- cubic Nb-Ni-Pt compound NbNi4Pt [F-43m]: DFT-r2SCAN rigidity modulus 122 GPa, modulus of elasticity 315 GPa, ν 0.29, theoretical density 11.9 g/cm³, bulk modulus 249 GPa, universal anisotropy index A^U 0.02